First-principles data

## Hf<sub>4</sub>ZrC<sub>5</sub> (space group I4/mmm, #139)
PET-OMat-S (machine-learned potential) results
lowest ω<sub>opt</sub>(Γ) (< 0 if imaginary): 86.51 cm⁻¹